Simulation summary

| compound | space group | method | result | observed |
|---|---|---|---|---|
| RuO2 | Pa-3 | vdW-DF3-opt2 | single-crystal elastic constant C33 484 GPa; single-crystal elastic constant C44 167 GPa; single-crystal elastic constant C66 167 GPa | C44 144 GPa (cubic Pa-3, Brillouin scattering) |
| spinel CdCr2S4 | Fd-3m | DFT-PBE | ΔH_f -0.72 eV/atom | - |